Computed values

CuNiSb2 (P-3m1, trigonal); HSE06 (remark: doubtful: it includes the strain energy of another functional's geometry); formation energy: -0.20 eV/atom
CdSnAsSb (R3m, rhombohedral); HSE06; bulk modulus: 44 GPa